First-principles data

PdTa2O6 in #136
functional: r2SCAN
formation enthalpy: -2.41 eV atom⁻¹

Ti2CoMg in F-43m, on the lattice of Mn2CoMg
functional: PBEsol+DMFT
maximum PM-phase persistent d-shell moment: 0.731 Bohr magnetons
largest instantaneous d-shell magnetic moment: 1.830 Bohr magnetons
quasiparticle mass renormalisation: 1.496

Y2TaNbSi2 in #115
functional: HSE03
lowest zone-center optical phonon frequency (negative if imaginary): 127.6 1/cm

CHI3 in #173, at 8 GPa
functional: r²SCAN+D3(BJ)
conduction-band effective mass: 0.41 m₀